Within DFT-HSE06, a neutral Pt vacancy (site 4 of 5) in Y2Pt8P in Cm (33-atom cell) is found to have a density of states within about 0.4 eV of the Fermi level of 0.360 states/eV per atom.
A neutral Au vacancy defect (VAu) in a sheet of AuInTe₂ (32-atom cell) was studied in r²SCAN+D3(BJ), where its ionization potential equals 5.5 eV.
Nb₉Zr₂ in C2/m, no. 12 was studied in r²SCAN-L, where its density of states within about 0.4 eV of the Fermi level equals 1.358 states/eV per atom.
Within DFT-PBEsol, Cr3Mn3O8 in C2/m (remark: not the ground state; doubtful: the moment doesn't fit the electron count, so bands are partly filled on this k-mesh) is found to have a calculated gap between filled and empty levels of 0.000 eV.
Neutral H in an interstitial position (Hᵢ) in AuBa₂P in R-3m, no. 166 (28-atom cell) was studied in DFT-HSE06 (remark: doubtful), where its net spin moment of the cell equals 0.250 μB and its largest spin moment on one atom equals 0.002 μB.
Within SevenNet-l3i5+D3(BJ) (machine-learned potential), a neutral O vacancy defect (VO) (site 4 of 4) in LaO₆Sc₂Y in Pmn2₁, no. 31 (40-atom cell, from the pure elements) is found to have a defect formation energy of 7.5 eV.
Ge at the Ga position (GeGa) (site 2 of 2) in AsGa₂In₃Sb₄ in C2, no. 5 (1 in 6) was studied in MACE-MPA-0 (machine-learned potential), where its substitution energy equals 0.8 eV.
Within r²SCAN+SOC, Au₂BaCa₂ in Cmc2₁, no. 36 (remark: doubtful) is found to have a density of states within about 0.2 eV of the Fermi level of 0.651 states/eV per atom.
Al₂Cd₁₆Mg₃Te₂₁ in Cm, no. 8 (close pair) was studied in DFT-PBEsol (remark: doubtful: the cell, or its vacuum, may be too small for this result), where its interaction energy of the pair (negative for attraction) equals 0.019 eV.
MnAl6 in Cmcm was studied in HSEsol, where its density of states within about 0.4 eV of the Fermi level equals 0.215 states/eV per atom.
Within DFT-HSE06, the (010) face of GaIn₂N₅Sc₂ in Immm, no. 71 (9.1 Å film) is found to have a calculated band gap of 1.7 eV.
Within DFT-r2SCAN, Au at the Mg position (AuMg) in magnesium hexafluorotitanate (MgTiF₆) in R-3, no. 148 (1 in 4) is found to have a net spin moment of the cell of 1 μB and a largest spin moment on one atom of 0.676 μB.
Within DFT-PBEsol, the (10-10) face of hexagonal cobalt monosulfide (11.4 Å film) is found to have a surface energy of 0.7 J/m².
Zn substituting for Ge (5-fold site) in La2ScRh4Ge3 in C222 (1 in 9) was studied in DFT-r2SCAN, where its density of states within about 0.4 eV of the Fermi level equals 0.580 states/eV per atom.
Within DFT-r2SCAN, C₃NbTaV in I4mm, no. 107 is found to have a density of states within about 0.2 eV of the Fermi level of 0.393 states/eV per atom.
A neutral Mg vacancy defect (VMg) (next to 3 S and 1 Se) in Mg₃S₂Se₅Zn₄ in R3m, no. 160 (42-atom cell) was studied in r²SCAN+D3(BJ)-ATM (remark: doubtful: the moment doesn't fit the electron count, so bands are partly filled on this k-mesh), where its net spin moment of the cell equals 1.75 μB and its largest spin moment on one atom equals 0.443 μB.